Computed values

Measurements on GaSb (F-43m) find a refractive index of 3.92 (at the band gap energy). zincblende gallium antimonide [No. 216] (wavelength: 589) was studied in HSE06 with independent particles, at long wavelengths, where its long-wavelength refractive index (HSE06-IPA) equals 3.46 and its Δn(ω→0) (IPA on HSE06 bands) equals 0.000.

ilmenite-type VCuO₃ [No. 148] (wavelength: 480) was studied in HSE06 with independent particles, at long wavelengths, where its long-wavelength refractive index (HSE06-IPA) equals 3.32 and its Δn(ω→0) (IPA on HSE06 bands) equals 0.275.